Simulation summary

- SnGe₅S₃Te₃ (#8): DFT (PBEsol) energy of formation -0.18 eV per atom
- NbMnRuGa (#216): TM calculated band gap 0.00 eV
- ordered Ga₀.₇₅Al₀.₂₅Se₀.₅S₀.₅ (#156), uniaxial strain ∥ [1-100]: +1.2%: HSEsol calculated band gap 2.00 eV
- FeIr4Ni4 (I4/mmm): DFT (PBEsol) density 15.95 g/cm³, mean distance to the nearest neighbour 2.575 Å, lattice constant a 7.795 Å, lattice constant c 3.630 Å, mean distance from the Ir site to its 12 nearest neighbours 2.587 Å
- Y₃Co₇Cu₂ (#166), using the Y₃Co₇Pt₂ cell parameters: DFT (PBEsol) density of states within about 0.4 eV of the Fermi level 1.133 states/eV per atom, spin polarisation near the Fermi level -52.57 %, largest spin moment on one atom 1.292 μB
- Mn4CuC2As (P-6m2), on the lattice of Mn4AuC2As: hybrid DFT (HSE06) (remark: doubtful: a control may not isolate what it is meant to, or may not be quite as described) density of states within about 0.2 eV of the Fermi level 0.327 states/eV per atom, spin polarisation near the Fermi level 36.62 %, largest spin moment on one atom 3.782 μB
- PtAu4Cu3 (Pmmm): vdW-DF-cx (remark: doubtful: it includes the strain energy of another functional's geometry) energy of formation -0.01 eV per atom
- Cu3Ni (P4/mmm): RPA@PBEsol (remark: doubtful: it includes the strain energy of another functional's geometry) energy of formation 0.02 eV per atom
- Cs2PbZn2S4 (C2/m): SevenNet-l3i5 (machine-learned potential) volume 29.2 Å³ per atom
- ordered Au₃In₀.₅Al₀.₅ (#123): MACE-MPA-0 (machine-learned potential) volume 18.1 Å³ per atom
- SrCd6ZnAg3 (Amm2): hybrid DFT (HSE06) volume 22.7 Å³ per atom
- wolframite-type NiMoO4 (P2/c): optB88-vdW (remark: doubtful: it includes the strain energy of another functional's geometry) energy of formation -1.84 eV per atom [experiment: NiMoO4 (C2/m): formation enthalpy -251.3 kcal/mol (298 K)]
- Ca₂TaZrO₆ (#146): MACE-MPA-0 (machine-learned potential) bulk modulus 136 GPa
- MnPd (#123), biaxial ε∥ = +1%, (001) plane: DFT (r2SCAN) (remark: not the ground state) net moment 2.29 μB per atom
- CaPdAgSi₂ (#119): DFT (r2SCAN) energy of formation -0.53 eV per atom
- Pt₅Li (#123), using the Pt₅Cu cell parameters: DFT (PBEsol) bulk modulus 135 GPa